Calculations on B2Ir4Mg2PdSi (P4/mbm) with a learned potential, quasi-harmonic to first order, on a structure that the potential relaxed and DFT didn't yield an orientationally averaged coefficient of linear thermal expansion α at 300 K from a machine-learned interatomic potential of 8.6 ppm/°C, an average coefficient of linear thermal expansion between 300 and 1000 K from a machine-learned interatomic potential of 9.5 ppm/°C, a MLIP-predicted mode-averaged Gruneisen parameter at T = 300 K of 2.11, a thermal pressure coefficient at 300 K from a machine-learning potential of 5.97 MPa/K, a MLIP-predicted coefficient of thermal expansion α_a at 300 K of 8.6 ppm/°C and a coefficient of thermal expansion in the b direction at 300 K calculated with a machine learning interatomic potential of 8.6 ppm/°C.